Compound; Symmetry; Functional; net spin moment [μB/atom]
hexagonal Cs3Cr3Te4; P6_3/m; r2SCAN+rVV10; 0.00
Ce3InP; Pm-3m; DFT-PBE; 0.50